Calculated properties

Q: What does MS0 give for BeZn2Te3 (No. 44) (remark: doubtful: it includes the strain energy of another functional's geometry)?
A: The heat of formation is -0.44 eV per atom.

Task: estimate the r²SCAN result for the (010) surface of SrGaP (Pnma) (9.1 Å film).
Answer: E_vac − EF 3.29 eV

Q: What does r2SCAN+SOC give for the (001) face of LaVO4 (lanthanum orthovanadate) (No. 88) (slab thickness = 5.9 Å)?
A: The E_vac − E_CBM is 3.31 eV.

Task: estimate the vdW-DF3-opt1 result for Te substituting for S in ScInS2 (P63/mmc) (1 in 16) (remark: doubtful: it includes the strain energy of another functional's geometry).
Answer: energy of substitution 1.56 eV

Task: estimate the PBEsol result for the (100) face of In2AsSb (No. 12) (slab thickness = 13.5 Å).
Answer: E_vac − EF 4.24 eV

Q: What does LDA give for Au2Cu (No. 139)?
A: The electronic DOS in a window of about ±0.2 eV centered on the Fermi energy is 0.273 states/eV per atom and the mean Fermi speed is 10.47 10⁵ m/s.

Q: What does r²SCAN give for Ta3WC3 (No. 160)?
A: The mean atomic volume is 12.0 A^3/atom.

Q: What does HSE06 give for the (100) surface of SrPtCuAs2 (P4/nmm) (6.5 Å film)?
A: The calculated E_gap is 0.00 eV.